First-principles data

| formula | theory | remark | result |
|---|---|---|---|
| InGaAs2(100) [zincblende (110)] on top of osmium diantimonide (010), coincidence cell 2 | r²SCAN+rVV10 with HSE06 band edges | - | valence offset (film less substrate) 0.453 eV; conduction offset (film less substrate) 0.127 eV |
| tungsten diselenide (0001) on top of rhombohedral copper aluminum oxide (01-12) | r²SCAN+rVV10 | - | work of separation 0.462 J/m²; shortest distance across 3.07 Å; interface dipole -0.109 eV |
| P-1 Mg2V2O7(001) on I-42d CuGaS2(110) | r²SCAN+rVV10 with HSE06 band edges | - | valence offset (film less substrate) -2.99 eV; conduction offset (film less substrate) -0.951 eV |
| Cmcm BaZnOS(001) on Fd-3m Si(111) | r²SCAN+rVV10 | - | shortest distance across 2.15 Å |
| TbZn(110) on top of SrBi2O4(100) | r²SCAN+rVV10 with HSE06 band edges | this method failed a lab check: a barrier's change between two metals on one substrate; 4f levels left out | electron barrier 0.126 eV; hole barrier 3.41 eV |
| zinc tin phosphide (100) on top of orthorhombic barium titanate (100), coincidence cell 2 | r²SCAN+rVV10 with HSE06 band edges | - | valence offset (film less substrate) 2.00 eV; conduction offset (film less substrate) 0.205 eV |
| Fm-3m Cu(110) on R-3c RhF3(10-14) | r²SCAN+rVV10 | this method failed a lab check: work of separation | work of separation 2.22 J/m² |
| P63/mcm Zr5Ge3(0001) on R-3m GaGeTe(0001) | r²SCAN+rVV10 with HSE06 band edges | this method failed a lab check: a barrier's change between two metals on one substrate | electron barrier 0.809 eV; hole barrier -0.00528 eV |
| hexagonal silicon nitride (11-20) on top of RbLuO2(0001) | r²SCAN+rVV10 | - | work of separation 0.633 J/m²; shortest distance across 2.98 Å; interface dipole 4.75 eV |
| tantalum disilicide (0001) on top of arsenic triselenide (010) | r²SCAN+rVV10 | - | shortest distance across 2.33 Å; interface dipole -0.376 eV |
| yttrium phosphide (100) on top of niobium ditelluride (10-1) | r²SCAN+rVV10 | - | work of separation 0.327 J/m²; shortest distance across 3.16 Å; contact potential -1.07 eV |
| NbAu2(10-11) on top of tungsten diphosphide (010) | r²SCAN+rVV10 | - | work of separation 2.55 J/m²; shortest distance across 2.37 Å; contact potential -0.343 eV |
| SrSn2As2(0001) on top of rubidium auride (110) | r²SCAN+rVV10 with HSE06 band edges | this method failed a lab check: a barrier's change between two metals on one substrate | electron barrier -0.0611 eV; hole barrier 0.241 eV |
| monolayer GaSe on Cd(10-10) | r²SCAN+rVV10 with HSE06 band edges | this method failed a lab check: a barrier's change between two contacts, against spectra | electron barrier 0.745 eV; hole barrier 2.24 eV |
| aluminum phosphide (110) on top of KLaO2(0001), coincidence cell 4 | r²SCAN+rVV10 with HSE06 band edges | - | valence offset (film less substrate) -1.03 eV; conduction offset (film less substrate) -3.89 eV |
| tantalum disilicide (10-10) on top of aluminum arsenide (110) | r²SCAN+rVV10 | this method failed a lab check: work of separation | work of separation 1.70 J/m² |
| amorphous magnesium zirconate/4H-SiC insulator-semiconductor interface | r²SCAN with hybrid band edges | a learned potential made the glass; this method failed a lab check: barrier for electrons | electron barrier 0.453 eV |
| Pd(111) on YF3(010) (β-YF3 structure) | r²SCAN+rVV10 with HSE06 band edges | - | electron barrier 4.35 eV |
| Ta2GaC(0001) on top of Co2MnSi(111) | r²SCAN+rVV10 | - | work of separation 5.14 J/m²; shortest distance across 2.29 Å; contact potential 1.29 eV |
| In0.3125Al0.375Ga0.3125N/AlGaN (Al fraction 0.875) heterojunction on Al0.0625Ga0.9375N(0001) | HSE06 with spin–orbit coupling | this method failed a lab check: barrier for holes | hole barrier from the first layer into the second 0.600 eV |
| TiRu(110) on top of calcium pyroniobate (110) | r²SCAN+rVV10 | this method failed a lab check: work of separation | work of separation 1.88 J/m² |
| aluminum(111) on top of ThNi2(0001), coincidence cell 4 | r²SCAN+rVV10 | - | work of separation 4.29 J/m²; shortest distance across 2.29 Å; contact potential -0.745 eV |
| tin dioxide (100) on top of indium antimonide (110) | r²SCAN+rVV10 | - | work of separation 0.944 J/m²; shortest distance across 2.16 Å; interface dipole 1.44 eV |
| trigonal praseodymium(III) oxide (0001) on top of germanium(100), coincidence cell 3 | r²SCAN+rVV10 with HSE06 band edges | 4f levels left out | valence offset (film less substrate) -2.94 eV; conduction offset (film less substrate) 1.59 eV |
| Na(110) on ZrO2(210) (polar orthorhombic hafnia structure) | r²SCAN+rVV10 | - | spacing 1.56 Å |
| titanium(0001) on top of SrCaGe(100) | r²SCAN+rVV10 | this method failed a lab check: work of separation | work of separation 1.34 J/m² |
| Al(111) on LaOCl(001) (matlockite structure) | r²SCAN+rVV10 | - | spacing 3.25 Å |
| Rb2PtC2(10-10) on top of tetragonal zirconia(100) | r²SCAN+rVV10 with HSE06 band edges | - | valence offset (film less substrate) 3.17 eV; conduction offset (film less substrate) -1.03 eV |
| monolayer Mo0.75W0.25S2 stacked on monolayer zirconium disulfide | r²SCAN+rVV10 | - | binding energy 15.8 meV/Å²; spacing 3.31 Å; interface dipole -0.0756 eV |
| zinc germanium nitride (010) on top of barium peroxide (001) | r²SCAN+rVV10 with HSE06 band edges | - | valence offset (film less substrate) 1.20 eV; conduction offset (film less substrate) 0.609 eV |
| F-43m GaN(100) on Pm-3m KMgF3(100), fit 2 | r²SCAN+rVV10 | - | work of separation 0.987 J/m²; shortest distance across 1.88 Å; interface dipole -0.445 eV |
| Re(0001) on VN(001) (rock salt structure) | r²SCAN+rVV10 | - | work of separation 2.75 J/m²; work of adhesion (at most twice the metal's surface energy) 2.75 J/m²; contact angle 98.2 degrees; spacing 2.03 Å |